Simulation summary

hexagonal PtPd5 (P-6m2, No. 187) was studied in PET-OMAD-S (machine-learned potential), where its formation energy per atom equals 0.02 eV atom⁻¹. tetragonal BaCa3Sb2O (I4mm, No. 107) was studied in DFT (LDA), where its formation energy per atom equals -1.81 eV atom⁻¹. Within DFT-PBEsol, Ga2SeSTe (Cc) is found to have a formation energy per atom of -0.52 eV atom⁻¹. monoclinic TaMoSe4 (Pm, No. 6) was studied in rVV10, where its formation energy per atom equals -0.66 eV atom⁻¹. SrCa4O5 (C2/m) was studied in DFT-PBEsol, where its formation energy per atom equals -2.98 eV atom⁻¹. Within DFT-HSE06, trigonal Li14Cu2O9 (P-3, No. 147) (remark: doubtful: it includes the strain energy of another functional's geometry) is found to have a formation energy per atom of -1.64 eV atom⁻¹. GaSnBi (I4mm) was studied in DFT-PBEsol, where its formation energy per atom equals 0.04 eV atom⁻¹. Within rev-vdW-DF2, monoclinic BaPb3O4 (Pm, No. 6) is found to have a formation energy per atom of -1.66 eV atom⁻¹.